{"formula": "interstitial O near the interface of amorphous SiO2 on amorphous InGaZnO4", "case": "1.2 Å into the amorphous InGaZnO4 from interface 1, bonded to 1 In + 1 O at charge +2, bonded to 2 Ga + 1 In at charge -2", "xc": "HISS", "remark": "one site in one model; includes a wider rearrangement of the stack; not converged with the cell's size; the same calculation in HSE06 missed its lab check", "defect level (+2/+1) above EV of a-InGaZnO4 [eV]": 1.48}